cubic Cr4IrMo [F-43m], Ir-site Ag, 1 in 4 | DFT-PBEsol | lattice parameter along the a axis 6.676 angstrom | ⟨dNN⟩ (dopant site, 16-fold coordination) 2.811 angstrom | ΔV/V (per-atom volumes) 0.848 %
rhombohedral ClCsF6 [R-3], neutral F interstitial, 24-atom cell, from the pure elements | DFT-HSE06 | ΔEf 0.36 eV
epsilon-Al8Fe5 | HSEsol | N(E) within ~0.4 eV of EF 0.316 states/eV per atom | spin polarisation in the vicinity of the Fermi level -18.76 % | maximum spin magnetic moment on a single atom 2.654 Bohr magnetons
PdCrO4 [I41md], (110) surface, 6.7 Å film | DFT (LDA) (remark: doubtful: it includes the strain energy of another functional's geometry) | E_surf 0.84 J/m2